Computed values

TaZn3 (Pm-3m, #221) / r2SCAN, from the optical spectrum / intraband plasma frequency: 4.84 eV
Th3CTe (Cmcm, #63) / r2SCAN, from the optical spectrum / intraband plasma frequency: 2.01 eV
Sr2Mg3Hg (R-3m, #166) / r2SCAN, from the optical spectrum / intraband plasma frequency: 4.65 eV
MgAl2Ge3 (P2/m, #10) / r2SCAN, from the optical spectrum / intraband plasma frequency: 10.04 eV
CaGa3 (I41/amd, #141), wavelength: 633, thickness: 10 / r2SCAN+rVV10, from the optical spectrum / intraband plasma frequency: 4.48 eV
LiTe (Cmcm, #63) / r2SCAN+rVV10, from the optical spectrum / intraband plasma frequency: 5.32 eV
MgPtSn (F-43m, #216), wavelength: 633, thickness: 10 / PBE, from the optical spectrum / intraband plasma frequency: 7.01 eV
Hf2Te3I (P3m1, #156) / r2SCAN, from the optical spectrum / intraband plasma frequency: 3.02 eV
HfMoSi (F-43m, #216), wavelength: 633, thickness: 10 / PBE, from the optical spectrum / intraband plasma frequency: 2.70 eV
YThSe2 (R-3m, #166) / r2SCAN, from the optical spectrum / intraband plasma frequency: 5.24 eV
LiThCu4 (F-43m), wavelength: 633, thickness: 10 / PBE, from the optical spectrum / intraband plasma frequency: 3.75 eV
CaPtSi (Pnma, #62) / r2SCAN+rVV10, from the optical spectrum / intraband plasma frequency: 4.24 eV
TiPdSb (F-43m, #216) / r2SCAN, from the optical spectrum / intraband plasma frequency: 1.34 eV
CaCu2Si (P63/mmc, #194), wavelength: 555, thickness: 10 / PBEsol, from the optical spectrum / intraband plasma frequency: 5.53 eV
Na4SnSb3 (Pmm2, #25), wavelength: 633, thickness: 10 / PBE, from the optical spectrum / intraband plasma frequency: 2.98 eV
LuRh3 (Pm-3m, #221), wavelength: 633, thickness: 10 / PBEsol, from the optical spectrum / intraband plasma frequency: 5.82 eV
Li5Sn (P6/mmm, #191) / r2SCAN, from the optical spectrum / intraband plasma frequency: 4.51 eV
BaCu2As2 (I4/mmm, #139), wavelength: 555, thickness: 10 / PBEsol, from the optical spectrum / intraband plasma frequency: 4.08 eV
K2Pt2B (I4cm, #108) / r2SCAN, from the optical spectrum / intraband plasma frequency: 3.04 eV
BaYTe2 (P63/mmc, #194) / r2SCAN, from the optical spectrum / intraband plasma frequency: 3.26 eV
Heusler ScNi2Sn / r2SCAN, from the optical spectrum / intraband plasma frequency: 4.01 eV
CuHg2SbF6 (P-31m, #162) / r2SCAN+rVV10, from the optical spectrum / intraband plasma frequency: 4.64 eV
YBF (Cmcm, #63) / r2SCAN+rVV10, from the optical spectrum / intraband plasma frequency: 4.15 eV
LiRuO2 (Pnnm, #58) / r2SCAN, from the optical spectrum / intraband plasma frequency: 3.67 eV